Calculated properties

According to DFT (r2SCAN), orthorhombic Sr₂Co₂GaC [#71] has an E_f of -0.1 eV/atom.

According to DFT (r2SCAN), tetragonal Sc₅CN₄ [#87] has an E_f of -1.8 eV/atom.

At the r2SCAN+rVV10 level, orthorhombic BaZnMnTe₃ [#63] shows an E_f of -1.0 eV/atom.

According to DFT (r2SCAN), cubic Ni₄SnSe₈ [#216] has an E_f of -0.3 eV/atom.

According to r2SCAN+rVV10, tetragonal Tl₂TiI₂Cl₄ [#139] has an E_f of -1.4 eV/atom.

At the DFT (r2SCAN) level, La2ScIr4Si3 [P-4m2] shows an E_f of -1.1 eV/atom.

According to DFT (r2SCAN), monoclinic BiAlO₃ [#14] has an E_f of -2.2 eV/atom.

According to DFT (r2SCAN), tetragonal FePd₂Ag [#123] has an E_f of -0.1 eV/atom.

At the DFT (r2SCAN) level, monoclinic Tl₂BaCdF₆ [#14] shows an E_f of -2.7 eV/atom.

According to DFT (r2SCAN), tetragonal ScNiCu₂ [#139] has an E_f of -0.3 eV/atom.

At the DFT (r2SCAN) level, monoclinic Sr₂GeS₈O₂₈ [#14] shows an E_f of -1.6 eV/atom.

According to r2SCAN+U+rVV10, triclinic CoSiF₆·6H₂O [#2] has an E_f of -1.7 eV/atom.

At the DFT (r2SCAN) level, SrNiAs [I41md] shows an E_f of -0.8 eV/atom.

According to DFT (r2SCAN), monoclinic La₂ScCrSe₆ [#14] has an E_f of -1.9 eV/atom.

At the r2SCAN+rVV10 level, monoclinic CsTl₃Se₂ [#12] shows an E_f of -0.7 eV/atom.

At the DFT (r2SCAN) level, cubic MnCoSb [#225] shows an E_f of -0.2 eV/atom.

At the r2SCAN+rVV10 level, orthorhombic Fr₂CuCrSe₄ [#70] shows an E_f of -0.9 eV/atom.

According to DFT (r2SCAN), 8-MnP₄ has an E_f of -0.3 eV/atom.

At the DFT (r2SCAN) level, CuCmOTe [P4/nmm] shows an E_f of -1.9 eV/atom.

According to DFT (r2SCAN), orthorhombic Y₂Ag₅Al₅ [#47] has an E_f of -0.4 eV/atom.

At the DFT (r2SCAN) level, rhombohedral Pt₃CuAs₈ [#148] shows an E_f of -0.4 eV/atom.

At the DFT (r2SCAN) level, orthorhombic CaRhP₂O₇ [#74] shows an E_f of -2.4 eV/atom.

According to DFT (r2SCAN), tetragonal Zr₅Mn₄Pt [#123] has an E_f of -0.2 eV/atom.

At the DFT (r2SCAN) level, tetragonal MoRh [#123] shows an E_f of -0.2 eV/atom.